formula	symmetry	case	functional	remark	result
uranium titanium selenide (UTiSe4)	P2/m	-	r2SCAN+rVV10	-	distance between the nearest titanium and selenium atoms 2.56 Å; distance between the nearest uranium and selenium atoms 2.78 Å
yttrium iron silicide (YFe2Si2)	I4/mmm	neutral Y vacancy (V_Y), at the Y-rich extreme	r2SCAN	-	E_form 4.65 eV
α-quartz silica	-	H-vacancy pair (H_i–V_Si)	PBE0	-	(+/0) level relative to the valence band maximum 2.74 eV
TlLuSe2	R-3m	(01-12) surface, ending in Se over TlLu	r2SCAN+rVV10	-	Se surface-atom displacement along the outward normal, referenced to the slab center -0.02 Å
SrGe4O9	P321	(10-10) surface, ending in GeO (out of GeO2) over O (out of GeO2) and O, from the bulk band edges	HSE06	-	electron affinity χ 3.94 eV
manganese telluride (MnTe5)	Cmmm	-	r2SCAN+rVV10	-	exfoliation energy 23.4 meV Å⁻²; energy cost per atom of exfoliating a layer 98 meV atom⁻¹; E_exf (lower-energy stacking) 24.1 meV Å⁻²; single-layer electronic density of states at the Fermi energy 0.37 per eV per atom; single-layer work function Φ 4.65 eV
calcium manganese oxide (Ca4Mn2O7)	Cmce	(201) slab, outermost layer CaO, subsurface 2 O, Ca, Mn and O	r2SCAN+U	-	depth of empty surface states below the conduction band minimum 0.13 eV; mean in-plane tensile surface stress 0.9 N/m
PtTa2Se4S2	C2/m	-	r2SCAN+rVV10	-	exfoliation energy 23.0 meV Å⁻²; energy cost per atom of exfoliating a layer 80 meV atom⁻¹; single-layer electronic density of states at the Fermi energy 0.14 per eV per atom; valence–conduction band overlap in the monolayer 0.63 eV; single-layer work function Φ 5.33 eV
barium bismuth phosphide (Ba3BiP)	Pnma	neutral Bi vacancy (V_Bi), at the Bi-rich extreme	r2SCAN+rVV10	-	unrelaxed formation energy E_f 3.49 eV
cadmium zinc oxide (Cd2ZnO3)	Imm2	(010) slab, outermost layer Cd, subsurface O, from the bulk band edges	r2SCAN	-	ionization energy 5.70 eV
tungsten ditelluride (WTe2)	P-6m2	-	r2SCAN+rVV10	-	exfoliation energy 20.2 meV Å⁻²; energy cost per atom of exfoliating a layer 73 meV atom⁻¹; E_exf (lower-energy stacking) 22.9 meV Å⁻²; monolayer ionization energy 4.88 eV
Cu5O10As2(001)	P-1	outermost layer Cu, subsurface O, from the bulk band edges	HSE06	-	electron affinity χ 4.29 eV
V3Mo3Sb2	R32	(01-12) surface, ending in Sb over VMo	r2SCAN	-	surface formation energy 2.05 J/m2
Cu2CdGeSe2S2	Fmm2	Al on Ge's site, in the growth that favours it most	r2SCAN with HSE06 band edges	-	defect formation energy at the valence band maximum (q = 0) 1.13 eV; defect formation energy at the valence band maximum (q = -1) 1.18 eV
U-Co-In compound U2Co2In	P4/mbm	(110) slab, outermost layer 2 In, subsurface U and, on the other side, outermost layer U, subsurface Co	r2SCAN	-	mean surface energy γ 1.52 J/m2; isotropic part of the mean tensile surface stress 2.1 N/m
h-barium titanate	-	-	r2SCAN with HSE06 band edges	The perfect crystal gains by a distortion that a defect or a carrier set off in another calculation, so it is probably unstable at 0 K, and these numbers are for the undistorted form	p-type pinning level above the valence band edge 1.31 eV; n-type doping limit (E_CBM − E_F) -0.79 eV
wurtzite beryllium telluride	-	Be interstitial (Be_i)	DD-RSH-CAM	-	(-/2-) level relative to the valence band maximum 2.76 eV; (-/2-) level's depth below the conduction band minimum 0.39 eV; (2-/3-) level relative to the valence band maximum 3.09 eV; (2-/3-) level's depth below the conduction band minimum 0.06 eV
strontium nickel oxide (Sr6Ni5O15)	R32	(10-11) slab, outermost layer O, subsurface O and SrNi, from the bulk band edges	r2SCAN+U	-	electron affinity χ 3.64 eV
trigonal hafnium molybdate	P-31c	Cl at the O position (Cl_O), Wyckoff position 12i (0.05, 0.36, 0.8)	r2SCAN+rVV10 with HSE06 band edges	further charges may be stable	zero-phonon line energy E_ZPL for capture of a hole by the defect with charge 0 3.57 eV; structural relaxation energy after a defect of charge 0 captures a hole 1.01 eV; average vibrational quantum for hole capture by a center of charge 0 82 meV; S (Huang–Rhys, lower bound) for h⁺ capture at q = 0 12.4; classical hole capture barrier (q = 0) 1.61 eV; PL peak position for radiative hole capture by the 0 charge state 2.56 eV
Rb2Na3ReO6	C2/m	N on O's site, site 8j at 0.22 0.37 0.7	r2SCAN with HSE06 band edges	-	unpaired-electron count n_unp at a net charge of +3 0.00; unpaired-electron count n_unp at a net charge of +2 1; unpaired-electron count n_unp at a net charge of +1 0.00; unpaired-electron count n_unp at a net charge of 0 1; unpaired-electron count n_unp at a net charge of -1 0.00
delafossite CuAlO2	R-3m	Mg on Al's site, in the growth that favours it most	r2SCAN with HSE06 band edges	further charges may be stable	formation energy ΔE_f with the Fermi level at the center of the bandgap -0.49 eV
palladium diphosphide (PdP2)	C2/c	(110) slab, outermost layer half a plane of Pd, subsurface P	r2SCAN	-	surface formation energy 1.38 J/m2
yttrium magnesium indium sulfide (YMgInS4)	Imma	Zr at the Y position (Zr_Y), growth conditions giving the lowest defect formation energy	r2SCAN with HSE06 band edges	further charges may be stable	defect formation energy at the valence band maximum (q = +1) -1.78 eV; defect formation energy at the valence band maximum (q = 0) -0.08 eV
TiCuPSe5	P-1	Br at the Se position (Br_Se), Wyckoff position 2i (0.06, 0.23, 0.53)	r2SCAN+rVV10 with HSE06 band edges	-	(+/0) level relative to the valence band maximum 0.27 eV; (+/0) level's depth below the conduction band minimum 0.67 eV